Computed values

Formula & Space group & Case & Functional & Remark & Magnetic moment per atom [Bohr magnetons per atom] \\
\hline
Fe$_{3}$Ni$_{3}$AlSb & Amm2, no. 38 & - & AM05 & - & 0.80 \\
MnRuGa$_{2}$ & P4/mmm, no. 123 & - & BLYP & - & 0.64 \\
Ni2PdSn & F-43m & on the lattice of Ni2CuSn & DFT (PBE) & - & 0.00 \\
Ce$_{2}$Al$_{2}$GeSi & Imm2, no. 44 & +1% uniaxial strain along [001] & DFT (PBE) & - & 0.31 \\
CaMn$_{2}$V$_{2}$O$_{7}$ & Cmc2$_{1}$, no. 36 & - & PBE+U & - & 0.00 \\
Na$_{4}$RuIrO$_{6}$ & C2, no. 5 & at 6 GPa & DFT (PBE) & - & 0.25 \\
Zr2VWS8 & - & sheet & DFT (PBEsol) & not the ground state; doubtful & 0.12 \\
MnN & P63/mmc & - & DFT (PBE) & not the ground state & 1.08 \\